rhombohedral InSnSb [R3m] by r2SCAN+rVV10 → unscreened Drude plasma frequency ħω_p 5.17 eV, lowest of the three principal unscreened plasma energies 5.02 eV, ħω of the lowest plasmon 13.35 eV, plasmonic figure of merit −ε′/ε″ at 633 nm 0.67, solar absorptance of an opaque sample 26 %, T_vis of a 10 nm film 13 %
tetragonal RuAu2Zn5 [I4/mmm] by r²SCAN → unscreened Drude plasma frequency ħω_p 5.15 eV, lowest of the three principal unscreened plasma energies 3.57 eV, ħω of the lowest plasmon 13.47 eV, solar absorptance of an opaque sample 41 %, T_vis of a 10 nm film 26 %, width of the hyperbolic frequency range 0.06 eV
orthorhombic La2RhIn [Cmcm] by r²SCAN → unscreened Drude plasma frequency ħω_p 3.24 eV, lowest of the three principal unscreened plasma energies 1.88 eV, ħω of the lowest plasmon 11.54 eV, solar absorptance of an opaque sample 46 %, T_vis of a 10 nm film 30 %, width of the hyperbolic frequency range 0.00 eV
Ca3Pd4Sn4 [I-43m] by r²SCAN → unscreened Drude plasma frequency ħω_p 3.41 eV, ħω of the lowest plasmon 11.45 eV, plasmonic figure of merit −ε′/ε″ at 633 nm 0.30, solar absorptance of an opaque sample 44 %, T_vis of a 10 nm film 35 %, average imaginary part of the interband relative permittivity (800–2500 nm) 26
monoclinic CaGa7 [C2/m] by r²SCAN → unscreened Drude plasma frequency ħω_p 5.94 eV, lowest of the three principal unscreened plasma energies 5.08 eV, ħω of the lowest plasmon 13.13 eV, plasmonic figure of merit −ε′/ε″ at 633 nm 0.41, solar absorptance of an opaque sample 26 %, T_vis of a 10 nm film 9 %
orthorhombic CuZnIn2 [Amm2] by r²SCAN → unscreened Drude plasma frequency ħω_p 8.82 eV, lowest of the three principal unscreened plasma energies 8.08 eV, ħω of the lowest plasmon 11.58 eV, plasmonic figure of merit −ε′/ε″ at 633 nm 1.3, solar absorptance of an opaque sample 17 %, T_vis of a 10 nm film 14 %
tetragonal Nb2VIn [P4/mmm] by r²SCAN → unscreened Drude plasma frequency ħω_p 3.79 eV, lowest of the three principal unscreened plasma energies 2.54 eV, ħω of the lowest plasmon 17.48 eV, solar absorptance of an opaque sample 42 %, T_vis of a 10 nm film 15 %, width of the hyperbolic frequency range 0.00 eV
cubic RuPtAl2 [Fm-3m] by r²SCAN → unscreened Drude plasma frequency ħω_p 4.45 eV, ħω of the lowest plasmon 19.89 eV, solar absorptance of an opaque sample 49 %, T_vis of a 10 nm film 34 %, average imaginary part of the interband relative permittivity (800–2500 nm) 24
SmPtP [P-6m2] by r²SCAN → unscreened Drude plasma frequency ħω_p 3.87 eV, lowest of the three principal unscreened plasma energies 3.68 eV, ħω of the lowest plasmon 15.45 eV, solar absorptance of an opaque sample 55 %, T_vis of a 10 nm film 37 %, width of the hyperbolic frequency range 0.00 eV
rhombohedral AgSn2Sb [R-3m] by r2SCAN+rVV10 → unscreened Drude plasma frequency ħω_p 7.42 eV, lowest of the three principal unscreened plasma energies 7.20 eV, ħω of the lowest plasmon 13.08 eV, plasmonic figure of merit −ε′/ε″ at 633 nm 1.1, solar absorptance of an opaque sample 17 %, T_vis of a 10 nm film 14 %
orthorhombic HoReB4 [Pbam] by r²SCAN → unscreened Drude plasma frequency ħω_p 2.60 eV, lowest of the three principal unscreened plasma energies 2.05 eV, ħω of the lowest plasmon 22.06 eV, solar absorptance of an opaque sample 53 %, T_vis of a 10 nm film 28 %, width of the hyperbolic frequency range 0.00 eV
Sb3Te2Se2 [C2/m] by r2SCAN+rVV10 → unscreened Drude plasma frequency ħω_p 4.45 eV, lowest of the three principal unscreened plasma energies 2.86 eV, ħω of the lowest plasmon 6.36 eV, solar absorptance of an opaque sample 40 %, T_vis of a 10 nm film 14 %, width of the hyperbolic frequency range 0.20 eV
tetragonal ZrV4Mn5 [P4/mmm] by r²SCAN → unscreened Drude plasma frequency ħω_p 3.93 eV, lowest of the three principal unscreened plasma energies 1.58 eV, ħω of the lowest plasmon 15.47 eV, solar absorptance of an opaque sample 45 %, T_vis of a 10 nm film 25 %, width of the hyperbolic frequency range 0.00 eV
TaNbCrMn [F-43m] by r²SCAN → unscreened Drude plasma frequency ħω_p 5.55 eV, ħω of the lowest plasmon 11.18 eV, solar absorptance of an opaque sample 40 %, T_vis of a 10 nm film 13 %, average imaginary part of the interband relative permittivity (800–2500 nm) 24
tetragonal Ce2Sc2Si2C [I4/mmm] by r²SCAN → unscreened Drude plasma frequency ħω_p 1.26 eV, lowest of the three principal unscreened plasma energies 1.16 eV, ħω of the lowest plasmon 13.86 eV, solar absorptance of an opaque sample 55 %, T_vis of a 10 nm film 31 %, width of the hyperbolic frequency range 0.00 eV
rhombohedral Pt6ZnGa8 [R-3] by r²SCAN → unscreened Drude plasma frequency ħω_p 5.42 eV, lowest of the three principal unscreened plasma energies 4.45 eV, ħω of the lowest plasmon 14.51 eV, solar absorptance of an opaque sample 43 %, T_vis of a 10 nm film 25 %, width of the hyperbolic frequency range 0.00 eV
tetragonal Cu3SbTe4 [I-42m] by r2SCAN+rVV10 → unscreened Drude plasma frequency ħω_p 2.11 eV, lowest of the three principal unscreened plasma energies 1.85 eV, ħω of the lowest plasmon 15.97 eV, solar absorptance of an opaque sample 62 %, T_vis of a 10 nm film 36 %, width of the hyperbolic frequency range 0.00 eV
trigonal La3ScAl8 [P3m1] by r²SCAN → unscreened Drude plasma frequency ħω_p 3.22 eV, lowest of the three principal unscreened plasma energies 3.13 eV, ħω of the lowest plasmon 13.39 eV, plasmonic figure of merit −ε′/ε″ at 633 nm 0.06, solar absorptance of an opaque sample 37 %, T_vis of a 10 nm film 15 %
tetragonal Sr2Au3InGa4 [P-4m2] by r²SCAN → unscreened Drude plasma frequency ħω_p 5.20 eV, lowest of the three principal unscreened plasma energies 4.15 eV, ħω of the lowest plasmon 12.30 eV, plasmonic figure of merit −ε′/ε″ at 633 nm 0.19, solar absorptance of an opaque sample 34 %, T_vis of a 10 nm film 25 %
triclinic Mg2In3Ga4 [P-1] by r²SCAN → unscreened Drude plasma frequency ħω_p 6.19 eV, lowest of the three principal unscreened plasma energies 5.03 eV, ħω of the lowest plasmon 12.34 eV, plasmonic figure of merit −ε′/ε″ at 633 nm 1.0, solar absorptance of an opaque sample 18 %, T_vis of a 10 nm film 11 %
tetragonal TiAuGa2 [P4/mmm] by r²SCAN → unscreened Drude plasma frequency ħω_p 4.86 eV, lowest of the three principal unscreened plasma energies 4.69 eV, ħω of the lowest plasmon 14.97 eV, solar absorptance of an opaque sample 46 %, T_vis of a 10 nm film 23 %, width of the hyperbolic frequency range 0.00 eV
tetragonal ZrNb2Si2 [P4/mbm] by r²SCAN → unscreened Drude plasma frequency ħω_p 2.75 eV, lowest of the three principal unscreened plasma energies 2.51 eV, ħω of the lowest plasmon 19.28 eV, solar absorptance of an opaque sample 44 %, T_vis of a 10 nm film 22 %, width of the hyperbolic frequency range 0.00 eV
Ti2NbNi2Zn2 [R-3m] by r²SCAN → unscreened Drude plasma frequency ħω_p 3.52 eV, lowest of the three principal unscreened plasma energies 3.44 eV, ħω of the lowest plasmon 13.96 eV, solar absorptance of an opaque sample 41 %, T_vis of a 10 nm film 22 %, width of the hyperbolic frequency range 0.00 eV
rhombohedral Hf2In2C [R-3m] by r²SCAN → unscreened Drude plasma frequency ħω_p 4.94 eV, lowest of the three principal unscreened plasma energies 2.38 eV, ħω of the lowest plasmon 14.10 eV, solar absorptance of an opaque sample 44 %, T_vis of a 10 nm film 24 %, width of the hyperbolic frequency range 0.00 eV